Computed values

Compound	Symmetry	Case	Theory	Result
Ba₂TiNbO₆	P4/mmm, tetragonal	-	r²SCAN	average DOS within approximately ±0.2 eV of the Fermi level 0.211 states/eV per atom
As₈Te₉	R3̄m, rhombohedral	-1.5% biaxial (0001) strain at constant perpendicular cell length	PBE+D4	average DOS within approximately ±0.4 eV of the Fermi level 0.199 states/eV per atom